Co$_{2}$Pt$_{3}$ (#139) by r²SCAN + SOC => MCA constant 1.04 MJ/m³, magneto-crystalline anisotropy energy E$_{MCA}$ 0.22 meV per magnetic atom, magnetic anisotropy field H$_{K}$ 3.0 T, magnetic hardness parameter κ 1.29, upper bound on (BH)_max 156 kJ/m³